Task: estimate the PBE+D3 result for rhombohedral BiSb₃Se₃Te₃ (R3m, rhombohedral) (-0.8% [100] uniaxial strain).
Answer: volume 30.6 Å³/atom

Task: estimate the PBE result for orthorhombic ordered Sn₀.₂₅Si₀.₇₅ (Fmm2, orthorhombic).
Answer: volume 25.2 Å³/atom